DFT results

We ran TASK on Al2B4PAs5 (Cm, no. 8) and found that its harmonic mean of the directional hole effective masses is 0.325 m_0.
We ran DFT-LDA on HfZrAg (P4/nmm) and found that its computed band gap is 0.00 eV.